Computed values

* CaPt2AlGe in #129: r2SCAN N(E) within ~0.2 eV of EF 0.553 states/eV per atom
* Ti2TaNbO8 in Immm, (001) surface, 10.1 Å film: r2SCAN N(E) within ~0.2 eV of EF 0.259 states/eV per atom, spin polarization P close to the Fermi level 77.46 %, maximum local spin moment 0.586 μ_B
* Sc8AgGa2(110) surface in #12, 8.9 Å thick layer: HSE12 N(E) within ~0.2 eV of EF 0.573 states/eV per atom
* Au2Zn2In(100) surface in #139, 9.2 Å thick layer: HSE06 N(E) within ~0.2 eV of EF 0.281 states/eV per atom